Calculated properties

Compound	System	Method	Remark	ΔE_vac (adsorbate-covered minus adsorbate-free surface) [eV]
CH3-functionalized a-SiO2 with 4.1 Si-CH3 sites per nm²	reacted atomic F (bonded to the surface, from which CH3 came loose), adsorption density 0.69 nm⁻²	r2SCAN on r2SCAN+rVV10 geometries	one small patch, and a learned potential made the glass; other products may be lower	0.26